Relaxed structures from a DFT study of these cases:
- an O vacancy with added 2 H near the interface of monoclinic HfO2(001) on amorphous SiO2
- an O vacancy near the interface of monoclinic HfO2(001) on amorphous SiO2

They can include metastable forms and reference structures, such as a clean host or a free molecule. Learned potentials proposed many of the starting structures, and made any amorphous part.

A periodic cell (H2Hf50O177Si39, charge +1, net moment 1 μB), relaxed in r2SCAN:
268
Lattice="11.4649 0 0 0.1224 11.5557 0 0 0 26.6217" pbc="T T T"
O 10.495 1.832 0.099
O 0.528 4.079 0.054
O 2.889 8.647 0.073
O 7.935 8.848 0.112
O 3.461 11.326 0.083
O 1.204 6.715 0.193
O 6.128 4.167 0.295
O 2.776 2.308 0.494
O 9.612 5.27 0.534
O 0.584 9.29 0.502
O 7.451 0.253 0.601
O 5.472 7.015 0.731
Hf 5.678 11.403 0.688
Hf 3.564 6.783 0.925
Hf 9.994 9.008 0.974
Hf 0.776 2.227 1.229
Hf 7.734 4.482 1.25
Hf 9.118 0.783 1.401
Hf 4.715 3.188 1.39
Hf 2.411 10.094 1.548
Hf 0.134 5.579 1.588
O 3.604 4.907 1.732
Hf 6.824 7.987 1.686
O 1.198 0.312 1.771
O 8.298 2.679 1.805
O 5.855 9.73 1.881
O 10.63 7.344 1.989
O 5.462 1.435 2.346
O 10.129 10.682 2.392
O 0.912 3.765 2.545
O 7.741 6.158 2.467
O 3.293 8.338 2.549
O 10.812 1.74 2.74
O 8.617 8.662 2.718
O 6.284 4.011 2.824
O 1.662 6.265 2.826
O 3.854 10.959 2.776
O 3.541 2.854 3.225
O 10.331 5.114 3.234
O 8.136 0.551 3.276
O 1.251 9.732 3.263
O 5.884 7.578 3.49
Hf 7.147 2.29 3.691
Hf 2.617 4.621 3.702
Hf 9.497 6.966 3.715
Hf 4.837 9.35 3.75
Hf 0.338 11.554 3.657
Hf 3.971 1.052 4.03
Hf 1.774 7.93 4.128
Hf 8.669 10.298 4.099
Hf 10.861 3.35 4.162
Hf 6.319 5.685 4.179
O 1.938 0.783 4.411
O 8.856 3.035 4.505
O 4.321 5.391 4.471
O 6.655 10.028 4.454
O 11.228 7.564 4.558
O 5.865 1.315 5.029
O 10.552 10.552 5.043
O 1.316 3.638 5.105
O 8.227 5.929 5.119
O 3.65 8.251 5.153
O 11.155 1.47 5.343
O 4.376 10.728 5.348
O 6.603 3.782 5.389
O 2.065 6.081 5.416
O 8.951 8.389 5.37
O 3.598 2.046 5.906
O 1.367 8.978 5.917
O 8.284 11.302 5.925
O 10.502 4.38 5.965
O 5.96 6.592 6.053
Hf 1.596 1.739 6.295
Hf 10.854 8.626 6.342
Hf 6.283 10.964 6.3
Hf 8.482 4.056 6.354
Hf 3.929 6.358 6.38
Hf 9.908 0.419 6.715
Hf 5.32 2.75 6.722
Hf 3.11 9.657 6.744
Hf 0.778 5.064 6.792
Hf 7.705 7.349 6.791
O 8.976 2.239 7.135
O 4.365 4.532 7.139
O 6.716 9.126 7.097
O 2.151 11.454 7.053
O 11.319 6.857 7.228
O 10.887 10.28 7.647
O 6.217 1.051 7.66
O 1.661 3.353 7.726
O 8.584 5.652 7.777
O 4.008 7.96 7.763
O 4.785 10.527 7.939
O 0.107 1.293 7.963
O 7.021 3.627 8
O 2.449 5.923 8.041
O 9.355 8.199 8.029
O 8.83 0.088 8.523
O 2.012 9.306 8.508
O 4.285 2.433 8.556
O 11.166 4.712 8.635
O 6.674 7.04 8.684
Hf 7.917 1.877 8.911
Hf 5.673 8.814 8.944
Hf 1.104 11.123 8.892
Hf 3.325 4.212 8.979
Hf 10.242 6.521 9.065
Hf 4.708 0.599 9.3
Hf 0.174 2.895 9.389
Hf 7.111 5.211 9.436
Hf 2.501 7.562 9.45
Hf 9.387 9.838 9.356
O 2.715 0.256 9.702
O 7.397 9.547 9.724
O 5.1 4.898 9.849
O 9.647 2.445 9.876
O 0.535 7.12 9.914
O 11.267 10.139 10.209
O 6.596 0.849 10.261
O 2.043 3.174 10.336
O 8.975 5.405 10.425
O 4.433 7.738 10.389
O 7.343 3.301 10.548
O 5.142 10.235 10.521
O 0.477 1.005 10.57
O 2.831 5.604 10.633
O 9.697 7.939 10.715
O 4.33 1.608 11.111
O 2.117 8.863 11.107
O 8.973 10.966 11.141
O 11.267 3.869 11.277
O 6.719 6.124 11.491
Hf 2.329 1.23 11.571
Hf 9.227 3.626 11.604
Hf 4.717 5.931 11.608
Hf 7.066 10.465 11.608
Hf 0.125 8.271 11.701
Hf 6.139 2.208 11.807
Hf 10.756 11.548 11.834
Hf 3.853 9.487 11.907
Hf 1.569 4.592 12.045
Hf 8.428 7.022 12.315
O 7.536 8.755 12.362
O 3.025 11.157 12.394
O 5.03 3.872 12.48
O 1.472 6.885 12.553
O 11.009 9.848 12.716
O 9.643 1.662 12.808
O 7.21 0.677 12.895
O 2.571 2.917 12.927
O 4.011 7.736 13.01
O 7.614 3.083 13.073
O 9.384 4.926 13.103
O 5.461 10.536 13.091
O 0.687 0.664 13.178
O 10.489 7.083 13.157
O 3.305 5.402 13.259
Si 4.041 3.179 13.597
Si 2.723 6.89 13.572
O 4.77 1.638 13.695
Si 8.253 1.71 13.659
O 0.503 4.806 13.682
Si 10.607 5.605 13.936
Si 5.021 0.058 14.259
O 8.047 6.872 14.291
O 1.593 9.799 14.259
Si 0.817 11.265 14.471
O 4.115 3.746 15.085
O 2.292 7.364 15.063
O 3.933 10.99 15.101
O 10.774 10.994 15.069
O 8.21 1.663 15.287
O 6.132 0.228 15.415
O 10.424 5.45 15.549
Si 1.575 8.75 15.507
O 8.912 9.07 15.511
O 1.516 0.362 15.737
Si 8.148 7.631 15.678
O 11.483 8.573 15.883
Si 10.316 9.714 15.962
O 6.639 7.853 16.232
Si 6.918 1.342 16.257
Si 2.886 11.046 16.31
O 6.033 2.686 16.552
Si 4.654 3.54 16.581
O 2.401 9.526 16.681
O 8.858 6.845 16.946
Si 10.14 5.87 17.074
O 4.864 5.027 17.235
O 3.458 2.826 17.389
O 10.198 10.213 17.483
O 3.406 0.188 17.611
O 4.489 7.694 17.63
Si 6.016 8.282 17.627
O 7.263 0.698 17.705
O 11.41 6.678 17.688
O 6.286 9.846 17.824
O 2.458 5.988 17.959
Si 4.044 6.182 18.016
O 9.941 4.658 18.19
Si 3.062 1.593 18.341
O 1.492 1.612 18.684
Si 7.03 11.002 18.689
Si 1.091 6.36 18.759
O 6.646 7.545 18.944
Si 10.045 10.474 19.049
O 10.713 0.269 19.433
O 8.44 10.54 19.368
O 4.011 1.717 19.637
Si 10.682 4.3 19.62
O 0.635 5.092 19.648
O 1.377 7.635 19.692
Si 0.351 1.382 19.812
O 5.927 11.296 19.837
O 10.968 2.747 19.891
O 10.747 9.273 19.893
H 4.545 6.332 20.16
Si 6.716 7.073 20.446
O 1.807 10.086 20.442
O 7.439 5.655 20.527
Si 0.731 8.865 20.506
Si 4.822 0.741 20.637
O 9.821 4.774 20.913
O 5.098 6.614 21.004
O 1.144 0.961 21.185
H 7.13 8.106 21.388
O 5.886 1.641 21.455
O 3.785 11.534 21.51
Si 8.427 4.997 21.65
Si 2.178 11.212 21.57
O 5.18 4.081 21.867
O 7.729 3.599 22.136
O 0.544 8.448 22.06
Si 6.253 2.93 22.326
Si 4.947 5.574 22.39
O 8.531 6.148 22.806
O 3.518 5.787 23.02
O 1.719 10.582 23.011
O 6.08 5.999 23.421
Si 0.741 9.314 23.415
O 6.048 2.447 23.857
O 10.769 9.798 23.945
Si 7.467 6.628 23.962
O 7.158 8.174 24.244
O 10.136 0.694 24.319
O 11.269 2.967 24.407
O 1.694 4.715 24.366
Si 3.212 5.186 24.531
O 8.278 10.423 24.491
O 3.513 1.448 24.572
O 1.335 8.38 24.589
O 4.182 3.917 24.821
O 10.661 5.459 24.763
Si 9.809 10.763 24.8
Si 4.803 2.429 24.879
Si 0.321 4.352 25.072
Si 11.102 1.597 25.204
O 8.069 5.986 25.325
Si 7.28 9.428 25.306
O 3.505 6.254 25.641
O 1.129 1.037 25.663
O 5.933 10.193 25.702
Si 9.639 6.177 25.788
Si 2.759 1.091 25.972
O 10.094 7.688 25.998
Si 1.39 8.204 26.191
O 5.213 1.843 26.347
O 9.979 10.755 26.415

A periodic cell (H2Hf50O177Si39, charge +1, net moment 1 μB), relaxed in r2SCAN:
268
Lattice="11.4649 0 0 0.1224 11.5557 0 0 0 26.6217" pbc="T T T"
O 10.5 1.814 0.11
O 0.487 4.08 0.065
O 2.882 8.646 0.091
O 7.915 8.827 0.088
O 3.454 11.343 0.074
O 1.161 6.733 0.193
O 6.181 4.183 0.305
O 2.791 2.319 0.491
O 9.595 5.324 0.474
O 0.585 9.311 0.513
O 7.458 0.241 0.622
O 5.447 7.018 0.747
Hf 5.678 11.416 0.696
Hf 3.541 6.786 0.967
Hf 9.989 9.016 0.967
Hf 0.787 2.234 1.224
Hf 7.779 4.486 1.264
Hf 9.125 0.781 1.406
Hf 4.744 3.202 1.378
Hf 2.413 10.108 1.545
Hf 0.123 5.588 1.578
Hf 6.817 7.986 1.674
O 1.201 0.319 1.769
O 8.318 2.676 1.817
O 3.625 4.899 1.75
O 5.856 9.729 1.881
O 10.617 7.348 1.986
O 5.478 1.45 2.346
O 10.137 10.685 2.393
O 0.917 3.776 2.544
O 7.745 6.167 2.471
O 3.294 8.356 2.564
O 10.823 1.745 2.742
O 8.612 8.67 2.713
O 6.299 4.014 2.831
O 1.681 6.274 2.802
O 3.868 10.972 2.767
O 3.548 2.852 3.222
O 10.31 5.106 3.209
O 8.144 0.552 3.287
O 1.258 9.74 3.267
O 5.884 7.577 3.493
Hf 0.219 0.001 3.655
Hf 7.151 2.289 3.693
Hf 2.623 4.616 3.693
Hf 9.49 6.97 3.707
Hf 4.841 9.351 3.747
Hf 3.976 1.057 4.027
Hf 1.777 7.933 4.124
Hf 8.672 10.297 4.097
Hf 10.865 3.351 4.155
Hf 6.321 5.687 4.177
O 1.943 0.784 4.41
O 8.861 3.032 4.509
O 4.325 5.385 4.477
O 11.23 7.558 4.549
O 6.659 10.027 4.456
O 5.868 1.31 5.031
O 10.555 10.548 5.043
O 1.318 3.632 5.103
O 8.227 5.925 5.119
O 3.653 8.245 5.157
O 11.157 1.467 5.342
O 4.376 10.723 5.346
O 6.608 3.775 5.396
O 2.065 6.076 5.407
O 8.952 8.384 5.369
O 3.602 2.044 5.91
O 1.368 8.969 5.917
O 8.287 11.295 5.929
O 10.504 4.382 5.957
O 5.961 6.588 6.056
Hf 1.599 1.733 6.29
Hf 10.857 8.615 6.337
Hf 6.285 10.958 6.296
Hf 8.488 4.049 6.351
Hf 3.931 6.351 6.374
Hf 9.912 0.411 6.71
Hf 5.325 2.743 6.722
Hf 3.114 9.65 6.74
Hf 0.783 5.056 6.785
Hf 7.708 7.341 6.789
O 2.149 11.444 7.048
O 8.98 2.232 7.137
O 4.373 4.527 7.144
O 6.722 9.119 7.102
O 11.316 6.845 7.221
O 10.888 10.27 7.643
O 6.219 1.043 7.659
O 1.666 3.345 7.725
O 8.585 5.645 7.776
O 4.011 7.95 7.768
O 4.787 10.517 7.934
O 0.108 1.283 7.962
O 7.027 3.62 8.008
O 2.449 5.914 8.034
O 9.357 8.187 8.031
O 8.83 0.075 8.523
O 2.015 9.295 8.505
O 4.294 2.426 8.563
O 11.163 4.696 8.627
O 6.676 7.026 8.689
Hf 7.921 1.866 8.909
Hf 5.674 8.8 8.939
Hf 1.102 11.109 8.884
Hf 3.331 4.203 8.974
Hf 10.237 6.503 9.06
Hf 4.711 0.586 9.294
Hf 9.385 9.827 9.35
Hf 0.173 2.883 9.383
Hf 7.117 5.199 9.438
Hf 2.501 7.548 9.442
O 2.716 0.247 9.691
O 7.4 9.519 9.734
O 9.648 2.428 9.88
O 5.111 4.891 9.861
O 0.531 7.111 9.896
O 11.264 10.118 10.203
O 6.6 0.833 10.255
O 2.045 3.158 10.332
O 8.976 5.378 10.421
O 4.433 7.726 10.401
O 5.143 10.221 10.512
O 0.476 0.984 10.566
O 7.348 3.287 10.557
O 2.841 5.588 10.621
O 9.687 7.913 10.729
O 4.333 1.579 11.116
O 2.109 8.844 11.095
O 8.971 10.941 11.142
O 11.266 3.856 11.269
O 6.728 6.123 11.535
Hf 2.327 1.206 11.562
Hf 9.229 3.61 11.606
Hf 4.723 5.921 11.616
Hf 7.062 10.439 11.604
Hf 0.126 8.254 11.684
Hf 6.144 2.185 11.801
Hf 10.757 11.524 11.83
Hf 3.847 9.461 11.893
Hf 1.585 4.571 12.023
Hf 8.444 7.027 12.353
O 7.537 8.747 12.399
O 2.994 11.123 12.38
O 5.03 3.852 12.471
O 1.474 6.852 12.515
O 11.015 9.827 12.715
O 9.636 1.63 12.802
O 7.199 0.638 12.88
O 2.579 2.888 12.919
O 3.981 7.74 13.036
O 7.614 3.044 13.091
O 9.372 4.926 13.105
O 10.522 7.062 13.143
O 5.423 10.492 13.08
O 0.672 0.665 13.188
O 3.302 5.398 13.266
Si 4.05 3.141 13.578
Si 2.692 6.881 13.575
O 4.795 1.609 13.688
Si 8.248 1.658 13.652
O 0.512 4.764 13.651
Si 10.63 5.581 13.908
Si 4.986 0.018 14.238
O 1.537 9.82 14.31
O 8.189 6.942 14.38
Si 0.766 11.286 14.492
O 2.172 7.366 15.039
O 4.135 3.7 15.067
O 10.708 11.037 15.062
O 3.849 11.069 15.081
O 8.192 1.546 15.278
O 6.119 0.071 15.386
O 10.485 5.423 15.519
Si 1.513 8.757 15.54
O 8.85 9.178 15.683
O 1.435 0.369 15.788
Si 8.325 7.631 15.798
O 11.427 8.662 15.993
Si 10.28 9.83 16.061
Si 6.906 1.179 16.233
Si 2.835 11.071 16.316
O 6.011 2.511 16.531
Si 4.697 3.453 16.542
O 6.836 7.558 16.476
O 4.506 8.379 16.555
O 2.367 9.54 16.713
Si 10.436 5.897 17.046
O 9.22 6.972 17.015
O 5.025 4.925 17.175
O 3.465 2.851 17.395
O 0.412 6.523 17.502
Si 5.843 8.274 17.462
O 3.364 0.208 17.615
O 10.215 10.425 17.552
O 7.237 0.501 17.666
O 10.167 4.732 18.177
O 6.47 9.544 18.168
O 2.884 6.116 18.336
Si 3.051 1.619 18.352
Si 4.402 5.654 18.461
O 1.493 1.698 18.732
O 5.464 7.075 18.717
Si 1.35 6.421 18.81
Si 7.074 10.932 18.804
Si 10.092 10.631 19.136
O 10.714 0.443 19.548
O 8.501 10.645 19.514
O 4.018 1.731 19.629
O 1.418 7.805 19.608
Si 10.782 4.458 19.676
H 4.643 4.879 19.665
O 0.734 5.262 19.76
Si 0.392 1.521 19.915
O 10.816 9.415 19.923
O 5.916 11.313 19.859
O 11.076 2.924 20.047
O 7.289 5.745 20.212
Si 6.305 7.017 20.257
H 6.97 8.305 20.37
Si 0.8 8.979 20.505
O 1.864 10.212 20.469
Si 4.844 0.8 20.656
O 9.733 4.993 20.795
O 1.206 1.071 21.262
O 5.124 6.8 21.324
O 5.907 1.751 21.402
Si 8.27 5.173 21.42
O 3.707 0.068 21.578
Si 2.223 11.305 21.631
O 5.108 4.181 21.906
O 7.661 3.761 21.981
O 0.63 8.505 22.043
Si 6.217 3.054 22.29
Si 4.91 5.679 22.496
O 8.246 6.36 22.545
O 1.744 10.643 23.049
O 3.461 5.814 23.118
Si 0.776 9.352 23.419
O 5.996 5.873 23.67
O 6.062 2.511 23.815
Si 7.369 6.669 23.905
O 10.784 9.809 23.919
O 7.034 8.204 24.224
O 10.129 0.687 24.321
O 11.173 2.989 24.424
O 1.719 4.58 24.406
O 8.282 10.394 24.477
O 3.55 1.458 24.568
Si 3.201 5.154 24.591
O 1.352 8.414 24.595
O 10.738 5.527 24.734
Si 9.809 10.749 24.79
Si 4.842 2.444 24.873
O 4.202 3.918 24.914
Si 0.307 4.345 25.075
Si 11.083 1.603 25.205
O 8.161 6.041 25.16
Si 7.25 9.431 25.291
O 1.136 1.089 25.642
O 3.434 6.221 25.716
Si 9.673 6.235 25.724
O 5.93 10.233 25.704
Si 2.771 1.114 25.957
O 10.123 7.743 25.972
Si 1.382 8.219 26.197
O 5.257 1.848 26.339
O 9.973 10.748 26.405

A periodic cell (H2Hf50O177Si39, charge +3, net moment 1 μB), relaxed in r2SCAN:
268
Lattice="11.4649 0 0 0.1224 11.5557 0 0 0 26.6217" pbc="T T T"
O 3.434 11.331 0.047
O 10.522 1.817 0.113
O 0.496 4.078 0.063
O 2.858 8.65 0.107
O 7.922 8.811 0.109
O 1.151 6.743 0.204
O 6.212 4.181 0.293
O 2.786 2.295 0.48
O 9.603 5.315 0.468
O 0.555 9.33 0.481
O 7.376 0.307 0.676
O 5.421 7.009 0.758
Hf 5.476 11.392 0.808
Hf 3.511 6.772 0.965
Hf 9.98 8.98 0.976
Hf 0.813 2.234 1.209
Hf 4.764 3.213 1.349
Hf 7.808 4.457 1.256
Hf 9.229 0.764 1.437
Hf 0.127 5.573 1.571
Hf 2.366 10.085 1.551
O 3.621 4.876 1.735
Hf 6.818 7.939 1.672
O 1.189 0.306 1.773
O 8.304 2.611 1.778
O 5.873 9.689 1.887
O 10.623 7.334 1.992
O 5.511 1.421 2.315
O 10.164 10.656 2.413
O 0.92 3.748 2.548
O 7.748 6.135 2.467
O 3.284 8.357 2.576
O 10.797 1.716 2.725
O 8.616 8.646 2.717
O 3.925 10.986 2.666
O 6.314 3.978 2.817
O 1.695 6.253 2.799
O 3.582 2.828 3.21
O 10.312 5.082 3.199
O 8.148 0.514 3.258
O 1.268 9.727 3.29
O 5.894 7.553 3.503
Hf 7.161 2.259 3.687
Hf 2.633 4.589 3.686
Hf 9.494 6.948 3.711
Hf 4.846 9.315 3.737
Hf 0.343 11.538 3.672
Hf 3.976 1.038 4.027
Hf 1.783 7.9 4.142
Hf 8.672 10.265 4.104
Hf 10.87 3.334 4.152
Hf 6.328 5.654 4.172
O 1.958 0.759 4.401
O 8.866 3.008 4.49
O 4.331 5.361 4.467
O 6.658 10.008 4.451
O 11.233 7.539 4.554
O 5.869 1.285 5.014
O 1.326 3.605 5.099
O 8.232 5.902 5.116
O 10.558 10.525 5.056
O 3.662 8.217 5.163
O 11.166 1.444 5.327
O 4.361 10.696 5.32
O 6.614 3.748 5.385
O 2.069 6.049 5.404
O 8.95 8.363 5.365
O 3.608 2.012 5.908
O 10.508 4.36 5.949
O 8.283 11.279 5.922
O 1.378 8.925 5.953
O 5.966 6.551 6.057
Hf 1.604 1.713 6.288
Hf 8.488 4.034 6.346
Hf 10.853 8.594 6.342
Hf 6.282 10.937 6.287
Hf 3.94 6.329 6.365
Hf 9.911 0.396 6.708
Hf 5.336 2.721 6.714
Hf 3.123 9.629 6.749
Hf 0.782 5.033 6.782
Hf 7.707 7.321 6.785
O 2.135 11.41 7.04
O 8.985 2.221 7.128
O 4.368 4.498 7.134
O 6.706 9.093 7.09
O 11.318 6.821 7.224
O 6.222 1.021 7.649
O 1.669 3.323 7.718
O 10.894 10.253 7.653
O 8.581 5.626 7.774
O 4.007 7.918 7.773
O 0.107 1.273 7.949
O 4.784 10.499 7.926
O 7.023 3.604 8
O 2.449 5.887 8.032
O 9.358 8.174 8.014
O 8.839 0.072 8.511
O 4.309 2.408 8.562
O 11.172 4.68 8.64
O 2.051 9.286 8.582
O 6.677 7.016 8.697
Hf 7.924 1.857 8.905
Hf 5.675 8.782 8.934
Hf 1.095 11.101 8.879
Hf 3.338 4.167 8.957
Hf 10.237 6.491 9.058
Hf 4.713 0.569 9.29
Hf 9.383 9.816 9.336
Hf 0.168 2.858 9.379
Hf 7.117 5.181 9.436
Hf 2.488 7.483 9.421
O 2.715 0.247 9.665
O 7.396 9.543 9.7
O 9.648 2.417 9.888
O 5.093 4.89 9.86
O 0.512 7.114 9.911
O 11.274 10.091 10.22
O 6.599 0.834 10.25
O 2.065 3.101 10.313
O 8.98 5.37 10.419
O 4.403 7.714 10.423
O 0.476 0.961 10.546
O 7.347 3.285 10.55
O 5.154 10.205 10.51
O 2.799 5.561 10.629
O 9.634 7.938 10.697
O 4.335 1.539 11.129
O 8.974 10.958 11.113
O 2.097 8.765 11.163
O 11.296 3.78 11.305
O 6.717 6.097 11.536
Hf 2.328 1.157 11.552
Hf 9.235 3.616 11.616
Hf 4.721 5.907 11.624
Hf 7.077 10.469 11.579
Hf 11.484 8.353 11.666
Hf 10.613 0.027 11.838
Hf 6.144 2.193 11.797
Hf 3.95 9.432 11.94
Hf 1.644 4.468 11.982
O 2.956 11.028 12.304
Hf 8.403 7.043 12.35
O 7.482 8.75 12.361
O 4.991 3.84 12.478
O 1.544 7.215 12.543
O 10.945 9.893 12.736
O 9.632 1.651 12.822
O 7.202 0.659 12.874
O 2.576 2.846 12.934
O 7.615 3.068 13.08
O 9.441 4.934 13.098
O 10.486 7.146 13.106
O 4.089 7.731 13.102
O 5.427 10.504 13.078
O 0.694 0.669 13.169
O 3.237 5.451 13.214
O 0.623 5.082 13.531
Si 4.052 3.092 13.601
Si 2.75 6.948 13.632
O 4.803 1.589 13.7
Si 8.237 1.683 13.669
Si 10.647 5.684 13.887
Si 5.007 0.008 14.269
O 1.525 9.838 14.315
O 8.186 6.939 14.359
Si 0.774 11.31 14.499
O 4.103 3.713 15.059
O 2.203 7.396 15.086
O 3.851 11.052 15.068
O 10.72 11.073 15.077
O 8.177 1.577 15.287
O 6.142 0.066 15.401
O 10.569 5.459 15.487
Si 1.51 8.79 15.563
O 8.858 9.184 15.633
O 1.464 0.418 15.762
Si 8.324 7.644 15.78
O 11.42 8.68 15.989
Si 10.272 9.849 16.055
Si 6.898 1.201 16.255
Si 2.843 11.104 16.319
O 5.981 2.526 16.506
Si 4.678 3.483 16.544
O 6.837 7.585 16.454
O 4.519 8.417 16.558
O 2.352 9.587 16.728
Si 10.465 5.916 17.031
O 9.229 6.967 16.97
O 5.014 4.963 17.148
O 3.454 2.895 17.411
O 0.422 6.562 17.51
Si 5.859 8.295 17.464
O 10.169 10.43 17.545
O 3.393 0.256 17.593
O 7.221 0.538 17.69
O 10.185 4.746 18.15
O 6.495 9.563 18.164
O 2.889 6.149 18.347
Si 3.058 1.649 18.361
Si 4.405 5.679 18.453
O 1.5 1.7 18.738
O 5.474 7.097 18.711
Si 1.353 6.441 18.826
Si 7.07 10.954 18.821
Si 10.08 10.647 19.133
O 10.718 0.452 19.531
O 8.496 10.678 19.533
O 4.029 1.753 19.633
H 4.664 4.889 19.644
O 1.411 7.809 19.649
Si 10.781 4.47 19.66
O 0.737 5.266 19.752
Si 0.387 1.533 19.911
O 10.805 9.424 19.905
O 5.9 11.314 19.868
O 11.067 2.935 20.032
O 7.287 5.772 20.217
Si 6.299 7.04 20.261
H 6.953 8.333 20.389
Si 0.778 8.998 20.515
O 1.85 10.223 20.487
Si 4.84 0.812 20.665
O 9.728 5.013 20.776
O 1.187 1.086 21.27
O 5.113 6.805 21.322
O 5.913 1.748 21.42
Si 8.272 5.193 21.415
O 3.694 0.091 21.585
Si 2.212 11.325 21.636
O 5.106 4.178 21.904
O 7.663 3.782 21.983
O 0.568 8.554 22.062
Si 6.225 3.061 22.287
Si 4.907 5.677 22.485
O 8.241 6.378 22.555
O 3.463 5.801 23.124
O 1.738 10.669 23.067
Si 0.778 9.378 23.435
O 5.986 5.87 23.671
O 6.072 2.531 23.825
Si 7.352 6.67 23.906
O 10.82 9.835 24.042
O 10.087 0.707 24.35
O 6.978 8.199 24.27
O 11.161 3.002 24.419
O 1.732 4.559 24.412
O 3.56 1.459 24.548
O 8.28 10.364 24.477
Si 3.21 5.147 24.593
O 1.372 8.406 24.583
O 10.752 5.539 24.734
Si 9.784 10.772 24.818
Si 4.852 2.444 24.873
O 4.203 3.915 24.969
Si 0.314 4.351 25.066
Si 11.081 1.618 25.191
O 8.157 6.054 25.165
Si 7.258 9.418 25.315
O 1.131 1.082 25.616
O 3.416 6.225 25.719
Si 9.673 6.231 25.714
O 6.006 10.308 25.804
Si 2.762 1.115 25.918
O 10.124 7.739 25.983
Si 1.367 8.22 26.179
O 5.239 1.837 26.351
O 9.843 10.805 26.466
